Simulation summary

formula	space group	system	theory	energy per atom referenced to the Cm-ordered phase with 44% unlike pairs [meV per atom]
ordered ZnS0.5Se0.5	Cm, #8	ordering with Cm symmetry, 61% of pairs unlike	GGA-PBEsol	-3.139
B2SbAs	Cm, #8	ordering with Cm symmetry, 50% of pairs unlike	PET-MAD-S 1.6 (machine-learned potential)	-4.626